Computed values

When orthorhombic magnesium orthotitanate (Imma, No. 74) is calculated with DFT-PBEsol, the energy of formation is -2.94 eV per atom. In experiments on Mg2TiO4 (Fd-3m), the formation enthalpy is -2164 kJ/mol (298 K). We ran SevenNet-0 (machine-learned potential) on tetragonal Pd4NiAuIn6 (I4/mmm, No. 139) and found that its energy of formation is -0.36 eV per atom. We ran DFT-r2SCAN on rhombohedral gallium (R-3m, No. 166) (-0.75% (0001) biaxial strain) and found that its density of states within about 0.4 eV of the Fermi level is 0.216 states/eV per atom and its mean in-plane stress, positive in tension is -0.969 GPa. When tetragonal Sr5Ag (P4/mmm, No. 123) (-2% (100) biaxial strain) is calculated with DFT-r2SCAN, the volume is 45.0 Å³ per atom.